Calculated properties

compound	space group	system	theory	remark	result
Ga2MoSc	Pmm2, #25	ε_biax = -1% in the (001) plane	PBEsol	-	longest Ga–X distance (X = first-shell neighbor) 3.207 Å; ε_⊥ (normal to the (001) plane) 0.986 %
Ga4Ta3Zr3	Amm2, #38	-	PBE	-	longest Ga–X distance (X = first-shell neighbor) 2.884 Å
ordered Ga1.5Al0.5O3	Cm, #8	ε_[100] = +2.4%, uniaxial	PBEsol	-	longest Ga–X distance (X = first-shell neighbor) 2.064 Å; mean transverse normal strain -0.711 %
alpha-Ga	-	ε_biax = +1.2% in the (100) plane	PBE	-	longest Ga–X distance (X = first-shell neighbor) 2.816 Å; ε_⊥ (normal to the (100) plane) -1.329 %
Al2GaInO6	Cm, #8	ε_[100] = -1%, uniaxial	PBE	-	longest Ga–X distance (X = first-shell neighbor) 1.948 Å; mean transverse normal strain 0.307 %
AlGaO3	Cm, #8	under an applied pressure of 3 GPa	PBEsol	-	longest Ga–X distance (X = first-shell neighbor) 2.069 Å; (V − V_0)/V_0 -1.605 %
GaCu3Ni3Ta	Pmmm, #47	ε_[100] = -2.4%, uniaxial	PBEsol	-	longest Ga–X distance (X = first-shell neighbor) 2.632 Å
In2Ga2SbBi3	Pm, #6	ε_biax = -3.6% in the (001) plane	PBEsol	-	longest Ga–X distance (X = first-shell neighbor) 2.983 Å; ε_⊥ (normal to the (001) plane) 5.001 %
Ga2CdZn2GeO8	Cm, #8	ε_[010] = -1%, uniaxial	PBE	-	longest Ga–X distance (X = first-shell neighbor) 2.087 Å; mean transverse normal strain 0.319 %
Al2GaInSc8N12	P-1, #2	ε_biax = -3% in the (001) plane	PBE	-	longest Ga–X distance (X = first-shell neighbor) 2.169 Å; ε_⊥ (normal to the (001) plane) 1.291 %
In3GaN4	Cm	-1.2% biaxial strain in the (100) plane	PBEsol	-	longest Ga–X distance (X = first-shell neighbor) 2.013 Å; ε_⊥ (normal to the (100) plane) 0.841 %
Ga2Ag3Fe3	Pmmm, #47	-	PBE	-	longest Ga–X distance (X = first-shell neighbor) 2.911 Å
GaInSTe	Fmmm, #69	under an applied pressure of 4 GPa	r2SCAN	doubtful: the k-mesh, or the interpolation on it, may be too coarse	longest Ga–X distance (X = first-shell neighbor) 3.772 Å; (V − V_0)/V_0 -12.54 %
GaInSc2Y4N8	Cm, #8	ε_biax = -3.6% in the (001) plane	PBEsol	-	longest Ga–X distance (X = first-shell neighbor) 2.200 Å; ε_⊥ (normal to the (001) plane) 2.251 %
LaGaO3	Imma	-0.8% biaxial strain in the (010) plane	PBEsol	-	longest Ga–X distance (X = first-shell neighbor) 1.994 Å; ε_⊥ (normal to the (010) plane) 0.736 %
AlGaIn2N4	Pm, #6	ε_[001] = -1%, uniaxial	PBEsol	-	longest Ga–X distance (X = first-shell neighbor) 2.031 Å; mean transverse normal strain 0.277 %